Simulation summary

| Compound | Space group | Method | Result |
|---|---|---|---|
| Cu2SiTe2Se | Cmc21, #36 | r²SCAN shifted to the HSE06 gap | long-wavelength index of refraction 3.32; electronic part of the relative permittivity (εel) 11.0; real part of the complex refractive index at 589 nm 3.38; birefringence in the long-wavelength limit 0.281; optical birefringence at 589 nm 0.432; direct absorption onset at α = 1 μm⁻¹ 1.29 eV |
| TiMnRhGe | F-43m, #216 | r²SCAN shifted to the HSE06 gap | long-wavelength index of refraction 4.62; electronic part of the relative permittivity (εel) 21.3; real part of the complex refractive index at 589 nm 5.86; direct absorption onset at α = 1 μm⁻¹ 1.52 eV; theoretical absorption onset energy minus bandgap 0.50 eV; direct absorption onset at α = 10 μm⁻¹ 2.03 eV |
| K2ZnPd2O6 | C2/m, #12 | r²SCAN shifted to the HSE06 gap | long-wavelength index of refraction 2.28; electronic part of the relative permittivity (εel) 5.21; real part of the complex refractive index at 589 nm 2.43; birefringence in the long-wavelength limit 0.344; optical birefringence at 589 nm 0.426; V-number 11 |
| C5H7ClN2NiO4 | Pna21, #33 | r²SCAN+rVV10 shifted to the HSE06 gap | long-wavelength index of refraction 1.72; electronic part of the relative permittivity (εel) 2.95; real part of the complex refractive index at 589 nm 1.76; birefringence in the long-wavelength limit 0.163; optical birefringence at 589 nm 0.175; V-number 24 |
| Mn3B7O13Br | F-43c | r²SCAN+U shifted to the HSE06 gap | long-wavelength index of refraction 1.76; electronic part of the relative permittivity (εel) 3.09; real part of the complex refractive index at 589 nm 1.78; V-number 60; direct absorption onset at α = 1 μm⁻¹ 5.73 eV; theoretical absorption onset energy minus bandgap 0.31 eV |
| Ac2CuAlO6 | P4/mmm, #123 | r²SCAN shifted to the HSE06 gap | long-wavelength index of refraction 2.59; electronic part of the relative permittivity (εel) 6.71; real part of the complex refractive index at 589 nm 3.37; birefringence in the long-wavelength limit 0.428; optical birefringence at 589 nm 1.176; direct absorption onset at α = 1 μm⁻¹ 2.27 eV |
| TiTaMoO6 | P-31c, #163 | r²SCAN+U shifted to the HSE06 gap | long-wavelength index of refraction 2.41; electronic part of the relative permittivity (εel) 5.79; real part of the complex refractive index at 589 nm 2.60; birefringence in the long-wavelength limit 0.147; optical birefringence at 589 nm 0.175; direct absorption onset at α = 1 μm⁻¹ 2.45 eV |
| Na2PbVCl8 | P2/m, #10 | r²SCAN+U+rVV10 shifted to the HSE06 gap | long-wavelength index of refraction 2.93; electronic part of the relative permittivity (εel) 8.57; real part of the complex refractive index at 589 nm 1.63; birefringence in the long-wavelength limit 1.676; optical birefringence at 589 nm 0.804; direct absorption onset at α = 1 μm⁻¹ 0.73 eV |
| Cs2SnVCl6 | Fm-3m, #225 | r²SCAN+U+rVV10 shifted to the HSE06 gap | long-wavelength index of refraction 1.89; electronic part of the relative permittivity (εel) 3.56; real part of the complex refractive index at 589 nm 1.95; V-number 20; direct absorption onset at α = 1 μm⁻¹ 3.54 eV; theoretical absorption onset energy minus bandgap 0.07 eV |
| LaB2O4F | Pbca | r²SCAN shifted to the HSE06 gap | long-wavelength index of refraction 1.66; electronic part of the relative permittivity (εel) 2.76; real part of the complex refractive index at 589 nm 1.67; birefringence in the long-wavelength limit 0.077; optical birefringence at 589 nm 0.080; V-number 73 |
| Ba3MoO6 | C2/m, #12 | r²SCAN shifted to the HSE06 gap | long-wavelength index of refraction 2.12; electronic part of the relative permittivity (εel) 4.50; real part of the complex refractive index at 589 nm 2.20; birefringence in the long-wavelength limit 0.035; optical birefringence at 589 nm 0.045; V-number 18 |
| Cs4HgAs2 | R-3m, #166 | r²SCAN+rVV10 shifted to the HSE06 gap | long-wavelength index of refraction 2.37; electronic part of the relative permittivity (εel) 5.62; real part of the complex refractive index at 589 nm 3.02; birefringence in the long-wavelength limit 0.513; optical birefringence at 589 nm 0.972; direct absorption onset at α = 1 μm⁻¹ 2.03 eV |
| PmSc(BO3)2 | R-3, #148 | r²SCAN shifted to the HSE06 gap | long-wavelength index of refraction 1.79; electronic part of the relative permittivity (εel) 3.19; real part of the complex refractive index at 589 nm 1.81; birefringence in the long-wavelength limit 0.058; optical birefringence at 589 nm 0.060; V-number 55 |
| Na2LaInF8 | Pmmm, #47 | r²SCAN shifted to the HSE06 gap | long-wavelength index of refraction 1.49; electronic part of the relative permittivity (εel) 2.22; real part of the complex refractive index at 589 nm 1.50; birefringence in the long-wavelength limit 0.017; optical birefringence at 589 nm 0.018; V-number 79 |
| KFeBr3 | Pnma, #62 | r²SCAN+U+rVV10 shifted to the HSE06 gap | long-wavelength index of refraction 1.89; electronic part of the relative permittivity (εel) 3.58; real part of the complex refractive index at 589 nm 1.94; birefringence in the long-wavelength limit 0.020; optical birefringence at 589 nm 0.023; V-number 25 |
| CsU2O4F5 | Cmcm, #63 | r²SCAN shifted to the HSE06 gap+SOC | long-wavelength index of refraction 1.60; electronic part of the relative permittivity (εel) 2.56; real part of the complex refractive index at 589 nm 1.62; birefringence in the long-wavelength limit 0.177; optical birefringence at 589 nm 0.179; V-number 53 |
| C5H12ClN | P21/c | r²SCAN+rVV10 shifted to the HSE06 gap | long-wavelength index of refraction 1.63; electronic part of the relative permittivity (εel) 2.67; real part of the complex refractive index at 589 nm 1.65; birefringence in the long-wavelength limit 0.106; optical birefringence at 589 nm 0.117; V-number 43 |
| Tl2AgCuCl4 | I-42m | r²SCAN shifted to the HSE06 gap+SOC | long-wavelength index of refraction 2.15; electronic part of the relative permittivity (εel) 4.62; real part of the complex refractive index at 589 nm 2.25; birefringence in the long-wavelength limit 0.122; optical birefringence at 589 nm 0.180; direct absorption onset at α = 1 μm⁻¹ 2.47 eV |
| Ag2ScAlTe4 | I-4, #82 | r²SCAN+rVV10 shifted to the HSE06 gap | long-wavelength index of refraction 2.71; electronic part of the relative permittivity (εel) 7.32; real part of the complex refractive index at 589 nm 3.10; birefringence in the long-wavelength limit 0.003; optical birefringence at 589 nm 0.031; direct absorption onset at α = 1 μm⁻¹ 2.51 eV |
| Sn3(P2O7)2 | P-1, #2 | r²SCAN+rVV10 shifted to the HSE06 gap | long-wavelength index of refraction 1.69; electronic part of the relative permittivity (εel) 2.86; real part of the complex refractive index at 589 nm 1.72; birefringence in the long-wavelength limit 0.054; optical birefringence at 589 nm 0.061; V-number 38 |
| LuTiO3Br | C2/m, #12 | r²SCAN shifted to the HSE06 gap | long-wavelength index of refraction 2.10; electronic part of the relative permittivity (εel) 4.42; real part of the complex refractive index at 589 nm 2.16; birefringence in the long-wavelength limit 0.078; optical birefringence at 589 nm 0.088; V-number 28 |
| LaMn3Ga4O12 | Im-3, #204 | r²SCAN+U shifted to the HSE06 gap | long-wavelength index of refraction 2.11; electronic part of the relative permittivity (εel) 4.44; real part of the complex refractive index at 589 nm 2.16; V-number 28; direct absorption onset at α = 1 μm⁻¹ 4.45 eV; theoretical absorption onset energy minus bandgap 0.05 eV |
| Mn3Cr2V(PO4)6 | P1, #1 | r²SCAN+U shifted to the HSE06 gap | long-wavelength index of refraction 2.04; electronic part of the relative permittivity (εel) 4.14; real part of the complex refractive index at 589 nm 2.00; birefringence in the long-wavelength limit 0.036; optical birefringence at 589 nm 0.140; direct absorption onset at α = 1 μm⁻¹ 1.44 eV |
| Ca2AgHgF8 | P-1, #2 | r²SCAN shifted to the HSE06 gap | long-wavelength index of refraction 1.62; electronic part of the relative permittivity (εel) 2.63; real part of the complex refractive index at 589 nm 1.65; birefringence in the long-wavelength limit 0.140; optical birefringence at 589 nm 0.169; V-number 23 |
| Cs2AgYBr6 | Fm-3m | r²SCAN+rVV10 shifted to the HSE06 gap | long-wavelength index of refraction 1.83; electronic part of the relative permittivity (εel) 3.36; real part of the complex refractive index at 589 nm 1.87; V-number 30; direct absorption onset at α = 1 μm⁻¹ 5.08 eV; theoretical absorption onset energy minus bandgap 0.41 eV |
| RbKSiSe3 | C2/m, #12 | r²SCAN+rVV10 shifted to the HSE06 gap | long-wavelength index of refraction 2.03; electronic part of the relative permittivity (εel) 4.13; real part of the complex refractive index at 589 nm 2.11; birefringence in the long-wavelength limit 0.110; optical birefringence at 589 nm 0.131; V-number 17 |
| LuAg2ScO4 | P-3m1, #164 | r²SCAN shifted to the HSE06 gap | long-wavelength index of refraction 2.14; electronic part of the relative permittivity (εel) 4.60; real part of the complex refractive index at 589 nm 2.22; birefringence in the long-wavelength limit 0.077; optical birefringence at 589 nm 0.096; V-number 22 |
| YNbCo2Sb2 | Pmn21 | r²SCAN shifted to the HSE06 gap | long-wavelength index of refraction 4.15; electronic part of the relative permittivity (εel) 17.2; real part of the complex refractive index at 589 nm 5.80; birefringence in the long-wavelength limit 0.081; optical birefringence at 589 nm 0.348; direct absorption onset at α = 1 μm⁻¹ 1.53 eV |
| C17H17O5P | P21, #4 | r²SCAN+rVV10 shifted to the HSE06 gap | long-wavelength index of refraction 1.80; electronic part of the relative permittivity (εel) 3.23; real part of the complex refractive index at 589 nm 1.88; birefringence in the long-wavelength limit 0.340; optical birefringence at 589 nm 0.442; V-number 9.6 |
| KCa2BiCl8 | P2/m, #10 | r²SCAN shifted to the HSE06 gap+SOC | long-wavelength index of refraction 1.82; electronic part of the relative permittivity (εel) 3.31; real part of the complex refractive index at 589 nm 1.88; birefringence in the long-wavelength limit 0.022; optical birefringence at 589 nm 0.021; V-number 17 |
| huntite-type erbium aluminium borate | - | r²SCAN shifted to the HSE06 gap | long-wavelength index of refraction 1.71; electronic part of the relative permittivity (εel) 2.94; real part of the complex refractive index at 589 nm 1.73; birefringence in the long-wavelength limit 0.060; optical birefringence at 589 nm 0.061; V-number 80 |
| RbPbScCl6 | P-31c, #163 | r²SCAN shifted to the HSE06 gap+SOC | long-wavelength index of refraction 1.77; electronic part of the relative permittivity (εel) 3.14; real part of the complex refractive index at 589 nm 1.82; birefringence in the long-wavelength limit 0.068; optical birefringence at 589 nm 0.080; V-number 24 |